Simulation summary

Within PBEsol on r²SCAN+rVV10 geometries, a vacuum-separated HfO2 (211) slab containing 5 cation planes and constructed from the antipolar orthorhombic structure (space group Pbca) (pristine surface, indexed using lattice parameters 10.0, 5.2 and 5.0 Å) (remark: not checked against measurements) is found to have a surface energy (mean of both faces) of 1.30 J/m2, an energy relative to the bulk monoclinic (P21/c) phase of 404.7 meV per cation, an energy of the crystal that it was cut from relative to the bulk monoclinic (P21/c) phase of 42.3 meV per cation and a magnitude of the difference between its faces' vacuum levels of 0.00 eV.
Within harmonic transition-state theory on r²SCAN+rVV10//rev-vdW-DF2, the reaction SiBr2N(CH3)2* → SiBrN(CH3)2* + Br* on Si-terminated tetragonal WSi2(112) (remark: the same calculation in rev-vdW-DF2 missed its lab check on barriers) is found to have a log10 of the forward rate constant in s⁻¹ (200 °C) of 11.2, a log10 of the forward rate constant in s⁻¹ (300 °C) of 11.5, a log10 of the forward rate constant in s⁻¹ (400 °C) of 11.6 and a log10 of the backward rate constant in s⁻¹ (300 °C, per site at unit coverages) of 9.1.
Within HSE06 on r²SCAN geometries, an In atom (neighbours O at 2.05, 2.13, 2.14 and 2.17 Å; H at 1.85 and 2.41 Å; nearest metal Zn at 3.17 Å; 1.85 Å from the defect) at an O vacancy holding two H (charge +1; as two H on metals; the missing O was bonded to 3 In and 1 Zn; nearest metals In at 2.2 Å, In at 2.2 Å, In at 2.5 Å, Zn at 2.6 Å and In at 3.3 Å) in amorphous In-Zn-O with In:Zn = 2:1 (remark: a learned potential made the glass; the structure isn't a minimum in HSE06; this form is never the stable one in HSE06) is found to have a net s spin on the atom (in its PAW sphere) of -0.004 electrons, a net p spin on the atom (in its PAW sphere) of -0.003 electrons and a net d spin on the atom (in its PAW sphere) of 0.007 electrons.
V(In) in CuAu-I ordered As2GaIn (No. 115) (alloy with ordered site occupancies, energetically preferred defect structure taken separately for each charge) was studied in HSE06 (remark: not checked against measurements), where its change in formation energy at a hydrostatic volume change of -1.5% (charge 0) equals -121 meV, its change in formation energy at a hydrostatic volume change of +1.5% (charge 0) equals 89 meV, its change in formation energy at +2% biaxial strain in the (001) plane (charge 0) equals 217 meV, its change in formation energy at -1% strain under uniaxial stress along [100] of the tetragonal cell in the most favourable orientation (charge 0) equals -84 meV and its change in formation energy at +1% strain under uniaxial stress along [100] of the tetragonal cell in the most favourable orientation (charge 0) equals 56 meV.
missing O atom with N added, near the boundary of amorphous HfO2 on amorphous InGa3Zn2O8 (0.7 angstroms inside the InGa3Zn2O8 (amorphous) from interface 1) was studied in HSE06 (remark: one site in one model; the glass itself may hold the carrier; includes a wider rearrangement of the stack; this method missed its lab check), where its transition level above valence band of amorphous InGa3Zn2O8 (+4/+3) equals 2.02 eV, its transition level above valence band of amorphous InGa3Zn2O8 (+3/+2) equals 2.46 eV, its transition level above valence band of amorphous InGa3Zn2O8 (+2/+1) equals 2.74 eV and its transition level above valence band of amorphous InGa3Zn2O8 (+1/-1) equals 2.75 eV.
Within transition-state theory on r²SCAN+rVV10, the reaction AcOH → C2H3O2* + H* (by C-H scission; AcOH = acetic acid) on Ru (0001), bare (at a gas pressure of 10 Pa, in a 1.01 nm² simulation cell) (remark: this method missed its lab check on sticking probabilities) is found to have a log10 of the prefactor of the reaction from the adsorbed state in s⁻¹ (250 °C) of 11.2 and a log10 of the rate constant of the reaction from the adsorbed state in s⁻¹ (250 °C) of 8.8.
Within rev-vdW-DF2, the reaction Mo(Cp)* → Mo* + (Cp)* on Mo(321) is found to have a Mo-C distance in the transition state (breaking bond) of 3.08 Å, a magnitude of the transition state's imaginary frequency (rigid slab) of 52 cm-1, a net Bader charge on the adsorbate in the transition state of -1.17 e and a zero-point correction to the forward barrier of 0.03 eV.
Within scalar-relativistic ωB97M-V, an isolated pair of neutral Kr and W atoms (lowest electronic state found, head-on collision, by centre-of-mass energy) (remark: not checked against measurements) is found to have a distance of closest approach (at 300 eV) of 0.933 Å, a distance of closest approach (at 1000 eV) of 0.686 Å and a distance of closest approach (at 3000 eV) of 0.507 Å.
The crystal surface cut parallel to the (5 -1 1) plane of cubic RuAl (ruthenium aluminide) (No. 221) (unreconstructed, vicinal to Al-ended (100), lowest-energy edge termination in PBEsol at midway chemical potentials, whose least coordinated atom is Al with 6 neighbours, stoichiometric) was studied in RPBE on rescaled PBEsol geometries (remark: not checked against measurements), where its work function equals 3.70 eV.
The initial uptake of HfCl4 after the inhibitor trimethoxy(propyl)silane (100 Pa; a full layer wherever it stays) on natively oxidized Cu (modeled by Cu2O(100), 5.6 μ-OH/nm²) vs amorphous SiO2 (4.1 OH/nm²) (precursor supplied at 10 Pa) was studied in transition-state theory on rev-vdW-DF2//r²SCAN+rVV10 (no better than guessing on published processes) (remark: this method missed its lab check on sticking probabilities; first steps on ideal surfaces, not a film's selectivity; one patch of a glass that a learned potential made; the slab has a lower form; this approach missed its lab check on selectivity), where its log10 of the uptake rate on oxidised Cu over that on SiO2 (150 °C) equals 0.0, its log10 of the uptake rate on oxidised Cu over that on SiO2 (250 °C) equals 0.3 and its log10 of the uptake rate on oxidised Cu over that on SiO2 (350 °C) equals 0.7.
Within transition-state theory on optB88-vdW//r²SCAN+rVV10, the reaction C5H7O2* + H2O → Hacac + OH* at a full inhibitor layer of acetylacetone (enol) (bound by Hacac + OH* → C5H7O2* + H2O; 3.0 per nm²) on hydroxylated m-ZrO2(-111), bridging OH coverage 4.5 nm⁻² (at a gas pressure of 10 Pa, in a 1.33 nm² simulation cell) (remark: r2SCAN+rVV10 missed its lab check on layers' densities and losses; an upper limit) is found to have a Arrhenius activation energy of the reaction from the adsorbed state (250 °C) of 1.43 eV, a log10 of the rate constant of the reaction from the adsorbed state in s⁻¹ (250 °C) of -1.3 and a log10 of the reaction probability per collision (250 °C) of -11.6.
Co(acac)2 adsorbed on Co/Si-terminated CoSi(100) (acac: acetylacetonate) was studied in RPBE//rev-vdW-DF2 (remark: the same calculation in rev-vdW-DF2 missed its lab check), where its adsorption energy (negative if bound) equals -0.23 eV and its formation energy (against Co(s), CH4(g), H2O(g) and H2(g)) equals 12.83 eV.
Within LAK on r²SCAN geometries, a Ga atom (bonded to 5 O; 1.98 Å from the defect) at an O vacancy holding one H (charge +1; as H on metal; the missing O was bonded to 3 Ga; nearest metals Ga at 1.8 Å, Ga at 2.0 Å, Ga at 2.3 Å, Ga at 3.1 Å and Ga at 3.2 Å) in amorphous Ga2O3 (remark: such values missed their lab check; a learned potential made the glass) is found to have a quadrupole coupling C_Q of ⁷¹Ga of -27.5 MHz.
The etch step *In + *OH + HF(g) + H2O(g) → *In-F + H2O(g) + H2O(g) (HF turning OH into H2O, with H2O as the proton's relay, with its F going to In) on a-InGaZnO4 surface, OH coverage 6.9 nm⁻² (surface unit cell of 1.16 nm²) was studied in r²SCAN+rVV10 (remark: one patch of a glass that a learned potential made; the surface is metastable, as it has a lower form), where its length of the new In-F bond in the product equals 2.02 Å.
Within ωB97M-V//r²SCAN+rVV10, the reaction Si3H8(g) → Si2H5* + SiH3* (dissociative adsorption; Si2H5 goes to the Ge atom and SiH3 to the Si atom) at the two atoms of one dimer (bare Si and bare Ge) on otherwise H-covered Si(001)-2×1 (2.36 nm² cell) (remark: not checked against measurements) is found to have an adsorption energy before reaction (negative if bound) of -0.76 eV and a reaction energy (from the separated reactants to the product) of -2.72 eV.
Within HSE06-D3(BJ)//r²SCAN+rVV10, the reaction [C4H9S]* + MoCl5 → Cl* + [C4H9S]MoCl4 at a full inhibitor layer of butanethiol (bound by BuSH + OH* → C4H9S* + H2O; 5.7 per nm²), less one molecule per cell, on wz-CoO(0001) with 5.7 bridging OH nm⁻², as a model of the native oxide on cobalt (1.40 nm² surface unit cell) (remark: not checked against measurements; from a constrained structure, not a true saddle; its electronic state is in doubt; the top may be a constrained point on the way into the layer) is found to have a transition-state energy (relative to the separated reactants) of 0.51 eV.